{"formula": "MgZrSb2", "sg": "R-3m", "xc": "PET-MAD-S 1.6 (machine-learned potential)", "volume [Å³/atom]": 26.1}
{"formula": "AuIn4", "sg": "Ccce", "xc": "PBE", "DOS within ~0.2 eV of EF [states/eV per atom]": 0.378}
{"formula": "Sr4ZrSn3O12", "sg": "P4/m", "xc": "rigid-ion Morse (force field)", "remark": "doubtful: the cell and its end members may not have kept one structure", "excess enthalpy over a mechanical mixture of I4/mcm SrSnO3 and I4/mcm SrZrO3 [meV atom⁻¹]": 0.950}
{"formula": "LiSi2N3", "case": "(110) film, about 9 Å thick (on the ordered crystal's own axes)", "xc": "PBE0@PBE", "calculated band-gap energy [eV]": 5.67}
{"formula": "ScBiAl2O6", "sg": "R3", "case": "v_Bi× defect, 40-atom cell, from the pure elements", "xc": "LDA", "remark": "doubtful: it includes the strain energy of another functional's geometry", "energy of formation [eV]": 6.34}
{"formula": "ordered AlP0.5As0.5", "sg": "P3m1", "case": "Hg_Al defect (next to 3 As and 1 P), 1 in 18", "xc": "PET-OMat-S (machine-learned potential)", "substitutional energy [eV]": 1.95}
{"formula": "BPC2", "sg": "P2221", "xc": "vdW-DF-cx", "electron band mass [m₀]": 0.39}
{"formula": "ordered In0.5Ga0.5N", "sg": "Cm", "case": "v_N× defect (site 6 of 6), 36-atom cell, from the pure elements", "xc": "r²SCAN", "energy of formation [eV]": 2.40}
{"formula": "Li2FeNiO4", "sg": "I-4m2", "case": "Ni_Li× defect (site 2 of 2), 32-atom cell", "xc": "PBEsol", "remark": "doubtful", "DOS within ~0.4 eV of EF [states/eV per atom]": 0.597, "spin polarization around the Fermi energy [%]": -45.01, "total spin moment ms of the cell [Bohr magnetons]": 14.87}
{"formula": "lanthanum tantalate (LaTaO4)", "sg": "P2/c", "case": "(0 1 0) face, 17.0 Å film", "xc": "r²SCAN", "E_vac − E_VBM [eV]": 7.03}
{"formula": "Hf3Se5S", "sg": "P31m", "case": "2D form, 2 layers", "xc": "rev-vdW-DF2", "remark": "doubtful: the k-points may have missed a band edge, or a crossing of bands", "calculated min. direct gap [eV]": 1.370}
{"formula": "NbWCr2N2", "sg": "P4mm", "xc": "PBE", "volume [Å³/atom]": 11.0}
{"formula": "LiC", "sg": "Immm", "case": "Ga_C defect, 1 in 16", "xc": "PBE", "total spin moment ms of the cell [Bohr magnetons]": 1, "maximum spin magnetic moment on a single atom [Bohr magnetons]": 0.190}
{"formula": "zinc-blende boron phosphide", "case": "(1 1 0) face, 19.2 Å film", "xc": "PBEsol", "E_vac − E_VBM [eV]": 5.47}
{"formula": "AgAl6", "sg": "C2/m", "case": "Ag_Al× defect (next to 2 Ag and 10 Al), 28-atom cell", "xc": "PBE", "DOS within ~0.4 eV of EF [states/eV per atom]": 0.410}
{"formula": "Heusler FeCo2Ge", "sg": "Fm-3m", "xc": "PBE", "average vF [10⁵ m/s]": 3.273, "maximum spin magnetic moment on a single atom [Bohr magnetons]": 2.895}
{"formula": "Ga2AlAsSb2", "sg": "Imm2", "xc": "MACE-MPA-0 (machine-learned potential)", "formation energy from the elements [eV per atom]": -0.22}
{"formula": "CdMnSe2", "sg": "Cm", "case": "v_Mn× defect, 32-atom cell", "xc": "WC", "remark": "doubtful: the moment doesn't fit the electron count, so bands are partly filled on this k-mesh", "total spin moment ms of the cell [Bohr magnetons]": 5.274, "maximum spin magnetic moment on a single atom [Bohr magnetons]": 4.516}
{"formula": "TiTaGe2Si2", "sg": "C2", "case": "Sc_Ta defect, 1 in 6", "xc": "PBEsol", "DOS within ~0.4 eV of EF [states/eV per atom]": 0.293}
{"formula": "MgSn2GeO4", "sg": "Pm", "xc": "rVV10", "electron band mass [m₀]": 0.41}
{"formula": "hexagonal barium cobaltite", "xc": "LAK", "remark": "doubtful: it includes the strain energy of another functional's geometry", "formation energy from the elements [eV per atom]": -2.09}
{"formula": "double perovskite LiLa2RuO6", "case": "(0 1 0) face, 11.6 Å film", "xc": "PBE", "remark": "not the ground state", "CBM depth below vacuum [eV]": 4.55}
{"formula": "ordered Ge0.5Si0.5O2", "sg": "P21", "case": "v_O× defect (site 1 of 4), 24-atom cell, from the pure elements", "xc": "LAK", "remark": "doubtful: it includes the strain energy of another functional's geometry", "energy of formation [eV]": 5.42}
{"formula": "zinc-blende beryllium sulfide", "sg": "F-43m", "case": "(1 1 0) face, 5.2 Å film", "xc": "PBE", "E_vac − E_VBM [eV]": 6.51}
{"formula": "γ′-Cu3Al", "case": "(0 0 1) face, 4.6 Å film", "xc": "LDA", "remark": "doubtful", "DOS within ~0.2 eV of EF [states/eV per atom]": 0.358}
{"formula": "beta-bismuth monoiodide", "sg": "C2/m", "case": "S_I defect (site 2 of 2), 1 in 12", "xc": "MACE-MPA-0+D3(BJ) (machine-learned potential)", "substitutional energy [eV]": 0.70}
{"formula": "Fe2SbAsS2", "sg": "P-1", "case": "(010) surface, 10.8 Å film", "xc": "PBE", "remark": "doubtful: it includes the strain energy of another functional's geometry", "γ_surf [J m⁻²]": 1.17}
{"formula": "gallium phosphide (GaP)", "xc": "PBE+D3(BJ)", "calculated min. direct gap [eV]": 1.962, "experimental value": "smallest direct gap = 2.76 eV (300 K)"}
{"formula": "1T-PtSe2", "sg": "P-3m1", "case": "sheet, 3 layers", "xc": "PBE", "remark": "doubtful", "DOS within ~0.2 eV of EF [states/eV per atom]": 0.167}
{"formula": "α-iron", "case": "(0 0 1) face, 11.3 Å film", "xc": "PBEsol", "DOS within ~0.2 eV of EF [states/eV per atom]": 1.212, "spin polarization around the Fermi energy [%]": -7.09, "maximum spin magnetic moment on a single atom [Bohr magnetons]": 2.951}
{"formula": "ordered Hg0.5Zn0.5O", "sg": "P3m1", "case": "(11-20) face, 5.1 Å film", "xc": "PBE0+D3(BJ)", "calculated min. direct gap [eV]": 3.707}
{"formula": "orthorhombic platinum silicide", "case": "(0 0 1) face, 12.0 Å film", "xc": "optB88-vdW", "DOS within ~0.2 eV of EF [states/eV per atom]": 0.326}